First-principles data

Crystal, Symmetry, Case, Functional, Result
VO(SeO3)·H2O, P-1, -, r2SCAN+U+rVV10 and HSE06, high-frequency dielectric constant 3.38; ionic part of the relative permittivity 6.99; refractive index 1.84; birefringence 0.170; reflectivity below the band gap 0.087; clamped-ion polarisability 10.2 Å³ per formula unit
beta-SnS, #63, holes, HSE06 + spin-orbit coupling, 900 K Seebeck coefficient when doped to 1e+18 carriers per cubic centimeter 272 μV/K; 900 K Seebeck coefficient when doped to 1e+19 carriers per cubic centimeter 325 μV/K; 900 K Seebeck coefficient when doped to 1e+20 carriers per cubic centimeter 167 μV/K
F1 K1 O6 Te3, #148, at 300 K, r²SCAN, κ_L along a 1.4 W m⁻¹ K⁻¹; κ_ph ∥ b 1.4 W m⁻¹ K⁻¹; lattice thermal conductivity along the c axis 0.50 W m⁻¹ K⁻¹
pyrochlore Dy2Ru2O7, -, -, r²SCAN, square root of the per-axis mean-square displacement (MSD) of Dy at 0 K 0.032 angstrom; square root of the per-axis mean-square displacement (MSD) of Ru at 0 K 0.029 angstrom; square root of the per-axis mean-square displacement (MSD) of O at 0 K 0.053 angstrom
Mg4 Mn1 Te5, #82, -, r2SCAN+rVV10, average on-site force constant of Mg 80 N/m; average on-site force constant of Mn 89 N/m; average on-site force constant of Te 95 N/m
Ba3Ca3As4P2, P-62m, -, r2SCAN+rVV10, Ba-projected mean phonon frequency 97 cm-1; Ca-projected mean phonon frequency 154 cm-1; As-projected mean phonon frequency 131 cm-1; P-projected mean phonon frequency 205 cm-1
MnSn2, I4/mcm, -, GGA-PBEsol, resistivity ρ_a at room temperature 48 uOhm cm; ρ_c(300 K) 92 uOhm cm
Ba1 In2 Te4, #125, at 600 K, r2SCAN+rVV10, lattice thermal conductivity (k_L) 0.80 W m⁻¹ K⁻¹; phonon thermal conductivity of the isotopically pure crystal 0.80 W m⁻¹ K⁻¹; lattice contribution to the thermal conductivity with 100 nm grains 0.63 W m⁻¹ K⁻¹; thermal diffusivity α (lattice only) 0.72 mm²/s; isochoric heat capacity Cv 1.10 MJ/(m³ K); heat-capacity-weighted mean anharmonic linewidth relative to frequency (%) 4.0